The F-vacancy pair (FO–VAl) in alpha-Al2O3 (charge 0, spin 1, about C1 symmetry, nucleus: O with 4 Al at 1.86 to 2.07 Å, 2.29 Å from the atom with the most spin) was studied in r²SCAN on HSE06 geometries (remark: in a test radical the isotropic part was over 25% off the all-electron value), where its Fermi contact hyperfine coupling a_iso of ¹⁷O equals -19.0 MHz and its axial component of the ¹⁷O hyperfine tensor, (A∥ − A_iso)/2 equals -12.7 MHz.

Within ωB97X-D3(BJ), gaseous Mo(NH2)(OH)Cl3 is found to have a dipole moment μ of 4.32 D.

Within HSE06 on r²SCAN geometries, an O atom (bonded to 4 In and 1 Zn; 2.58 Å from the defect) at an O vacancy (charge 0; the missing O was bonded to 2 In and 1 Ga; nearest metals Ga at 1.5 Å, In at 1.8 Å, In at 2.4 Å, Zn at 3.2 Å and Zn at 3.2 Å) in a-InGaZnO4 model prepared by cooling at 3 K/ps (remark: such values missed their lab check; a learned potential made the glass) is found to have a ¹⁷O C_Q of -1.12 MHz.

Within DFT (r2SCAN), a Ga atom (neighbours O at 1.90, 1.91, 1.93, 1.95 and 1.96 Å; nearest metal Ga at 2.89 Å; 4.76 Å from the defect) at an O vacancy holding one H (charge 0; as H on metal; the missing O was bonded to 2 Ga and 1 Zn; nearest metals Ga at 1.9 Å, Ga at 2.0 Å, Zn at 2.3 Å, Ga at 3.2 Å and Ga at 3.3 Å) in a-Ga-Zn-O (cation ratio Ga:Zn = 5:1) (remark: a learned potential made the glass; it may ionize in a larger cell; this form is never the stable one in HSE06) is found to have a local s spin magnetization inside the PAW sphere of 0.003 electrons, a p contribution to the atom's net spin in its projector augmented-wave (PAW) sphere of 0.000 electrons and a net spin of d character in the atom's projector augmented-wave sphere of 0.000 electrons.

Within detailed balance with unit sticking on r²SCAN+rVV10//rev-vdW-DF2, Rh(CH2CHCHCH2)Cp adsorbed on Rh(111) (remark: the same calculation in rev-vdW-DF2 missed its lab check on binding energies; some starts fell apart, so it may be short-lived; the slab's lower magnetic state isn't used) is found to have a log10 of the rate constant for desorption in s⁻¹ at 200 °C of -17.4, a log10 of the rate constant for desorption in s⁻¹ at 300 °C of -11.3 and a log10 of the rate constant for desorption in s⁻¹ at 400 °C of -7.1.

Within optB86b-vdW, bilayer PtS2 (antiparallel, AbC AcB stacking) (compressed along the stacking direction at 2 GPa, stacking written bottom first, anions in caps) (remark: not checked against measurements) is found to have a calculated band gap of 0.94 eV.

the reaction SiF4* → SiF3* + F* on Si-terminated tetragonal MoSi2(112) precovered with 7.3 Si per nm² (1.24 nm² cell) was studied in harmonic transition-state theory on rev-vdW-DF2 (remark: this method missed its lab check on clean surfaces' barriers; the search may have missed a lower arrangement of the layer), where its log10 k_fwd (s⁻¹) at 200 °C equals 5.4, its log10 k_fwd (s⁻¹) at 300 °C equals 6.5, its log10 k_fwd (s⁻¹) at 400 °C equals 7.2 and its log10 of the reactive sticking coefficient at 300 °C equals -6.3.

The etch step (*Si)SiF3 + HF(g) + H2O(g) → *SiH + H2O(g) + SiF4(g) (HF breaking the last Si-Si back bond, with H2O as the proton's relay; once the site has reacted with 2 HF) on H/Si0.5Ge0.5(100)-(2×1) at a coverage of one H on each dimer atom (initial-state bond distances at the Si site: 1.58, 1.59 and 1.59 Å to F, 2.33 Å to another Si, with the 2.33 Å bond breaking, surface cell of 1.22 nm²) was studied in r²SCAN+rVV10 (remark: this method missed its lab check on barriers; a higher saddle may lie on the way; one random arrangement of the alloy; the saddle covers only a later part of the step), where its forward barrier from the adsorbed state equals 1.29 eV and its saddle-point energy relative to the separated-reactant asymptote equals 0.50 eV.

Within HSE06-D3(BJ)//r²SCAN+rVV10, the etch step (*Si)3SiCl + HCl(g) → (*Si)2SiCl2 + *SiH (HCl breaking the Si-Si back bond) on Si(111) capped by a monolayer of Cl, one on each topmost Si (1.15 nm² slab cell) (remark: not checked against measurements) is found to have an adsorption energy of the unreacted molecule (negative = exothermic) of -0.16 eV.

Within binary-encounter-Bethe (BEB) theory on Hartree-Fock orbitals with an ωB97M-V threshold, gaseous GeI4 (name: germanium tetraiodide) (remark: not checked against measurements) is found to have a total ionization cross section at an incident electron energy of 70 eV of 23.1 Å², a total ionization cross section at an incident electron energy of 100 eV of 21.0 Å², a total ionization cross section at an incident electron energy of 200 eV of 15.1 Å², a total ionization cross section at an incident electron energy of 500 eV of 8.20 Å² and a total ionization cross section at an incident electron energy of 1000 eV of 4.82 Å².

Within transition-state theory on ωB97M-V//r²SCAN+rVV10, HfCl4 adsorbed on a full inhibitor layer of ethanol (bound by EtOH + OH* → C2H5O* + H2O; 4.7 per nm²), less one molecule per cell, on amorphous Ta2O5 with 4.7 OH per nm² (1.27 nm² cell) (remark: not checked against measurements; one patch of a glass that a learned potential made; the slab has a lower form; with estimated vibrations) is found to have an activation energy for molecular desorption from the Arrhenius equation at 250 °C of 1.56 eV, a log10 of the first-order rate constant for molecular desorption in s⁻¹ at 150 °C of -1.1, a log10 of the first-order rate constant for molecular desorption in s⁻¹ at 250 °C of 2.5 and a log10 of the first-order rate constant for molecular desorption in s⁻¹ at 350 °C of 4.9.

Within harmonic transition-state theory on rev-vdW-DF2, the surface reaction Al(CH3)2ClI(a) → Al(CH3)ClI(a) + CH3(a) over Al-terminated TiAl(110) (γ phase) (remark: this method missed its lab check on barriers) is found to have a log10 k_fwd (s⁻¹) at 200 °C of 0.5, a log10 k_fwd (s⁻¹) at 300 °C of 2.6, a log10 k_fwd (s⁻¹) at 400 °C of 4.1 and a base-10 logarithm of the per-site reverse rate constant in s⁻¹ at 300 °C and unit coverages of 0.3.